Fr2KInCl6 (Fm-3m, cubic) by HSE -> average volume per atom 34.2 Å³ per atom
CoSnNi6 (P4/mmm, tetragonal) by r²SCAN -> formation energy per atom -0.04 eV/atom
ZrMo2CrN4 (P3m1, trigonal) by GGA-PBEsol -> net spin moment 0.15 μB per atom
Lu2SiSe (R-3m, rhombohedral) by HSE -> average volume per atom 23.4 Å³ per atom
CsH (Pm-3m, cubic) by DFT-LDA (remark: without LO-TO splitting) -> ω_max(Γ) 419 cm^-1
Hf2CrIr (P4/mmm, tetragonal) by DFT-LDA -> net spin moment 0.20 μB per atom
Cd3Be3SSe5 (Cm, monoclinic) by GGA-PBEsol -> average volume per atom 21.6 Å³ per atom
MnTi3O8 (R-3m, rhombohedral) by HSE -> maximum site-projected spin moment 3.000 Bohr magnetons, optical transition energy (median) 7.332 eV
MgBe7S5Se3 (P3m1, trigonal) by HSE -> me* 0.50 mₑ
PtPd3Fe4 (I4/mmm, tetragonal), FM ordering by AM05 -> net spin moment 1.63 μB per atom
ZnNiN (P4/mmm, tetragonal), with the lattice vectors of MgNiN by GGA-PBEsol -> stiffness matrix element C33 592.0 GPa, stiffness matrix element C44 17.86 GPa, maximum site-projected spin moment 0.000 Bohr magnetons, Poisson's ratio from the Hill-averaged bulk and shear moduli 0.395, aggregate compressional wave velocity VP 5.075 km/s, isotropic aggregate VS 2.113 km/s
Cs2CeBr6 (P-3m1, trigonal) by PBEsol+D3(BJ) -> average volume per atom 33.8 Å³ per atom